Calculated properties

We ran WC on La3P2 (11-20) in #166 (4.1 Å film) (remark: doubtful: it includes the strain energy of another functional's geometry) and found that its specific surface energy is 1.06 J m-2.
We ran DFT (r2SCAN) on the (11-20) surface of Nb4W2Mo3 in P-3m1 (4.5 Å film) and found that its specific surface energy is 2.86 J m-2.
We ran hybrid DFT (HSE06) on the (001) surface of Pt2Cu3 in P42/m (7.6 Å film) (remark: doubtful: it includes the strain energy of another functional's geometry) and found that its specific surface energy is 1.71 J m-2.
We ran BEEF-vdW on CuAg2SbSe4 (100) in #121 (8.6 Å film) (remark: doubtful: it includes the strain energy of another functional's geometry) and found that its specific surface energy is 0.41 J m-2.
When IrV2C (11-20) in #160 (7.1 Å film) is calculated with hybrid DFT (HSE06) (remark: doubtful: it includes the strain energy of another functional's geometry), the specific surface energy is 3.41 J m-2.
When NiYGe3 (100) in #65 (6.1 Å film) is calculated with hybrid DFT (HSE06) (remark: doubtful: it includes the strain energy of another functional's geometry), the specific surface energy is 1.30 J m-2.
We ran DFT (LDA) on Ga3La (001) in #12 (13.9 Å film) (remark: doubtful: it includes the strain energy of another functional's geometry) and found that its specific surface energy is 1.20 J m-2.
When Zn2AuMg (100) in #139 (6.0 Å film) is calculated with vdW-DF2 (remark: doubtful: it includes the strain energy of another functional's geometry), the specific surface energy is 0.80 J m-2.
When AgAu8 (110) in #139 (12.2 Å film) is calculated with DFT (LDA) (remark: doubtful: it includes the strain energy of another functional's geometry), the specific surface energy is 1.58 J m-2.
We ran PET-OMAD-S (machine-learned potential) on VHf2C3 (110) in #139 (9.0 Å film) and found that its specific surface energy is 1.56 J m-2.
When the (001) surface of PdPS (palladium phosphide sulfide) in #198 (14.5 Å film) is calculated with DFT (r2SCAN) (remark: doubtful: it includes the strain energy of another functional's geometry), the specific surface energy is 0.40 J m-2.
When KCl2 (010) in #12 (4.3 Å film) is calculated with hybrid DFT (HSE06), the specific surface energy is 0.22 J m-2.
When Al3Ru2 (101) in #139 (9.0 Å film) is calculated with PET-MAD-S 1.6 (machine-learned potential), the specific surface energy is 2.73 J m-2.
When Al4NP3 (11-20) in #160 (3.7 Å film) is calculated with DFT (LDA) (remark: doubtful: it includes the strain energy of another functional's geometry), the specific surface energy is 0.62 J m-2.
When InAu2Lu2 (100) in #127 (3.9 Å film) is calculated with PET-OMat-S (machine-learned potential), the specific surface energy is 1.11 J m-2.
We ran DFT (LDA) on ZrLa2CaO6 (11-20) in #148 (8.9 Å film) (remark: doubtful: it includes the strain energy of another functional's geometry) and found that its specific surface energy is 1.15 J m-2.